PbSn3Te4 (lead tin telluride) in #65 by r2SCAN -> enthalpy of formation -0.32 eV atom⁻¹
La2Rh intermetallic in #166, -2.4% biaxial strain in the (0001) plane, other dimensions held by HSE06 -> lowest ω_opt(Γ) (< 0 if imaginary) 67.48 1/cm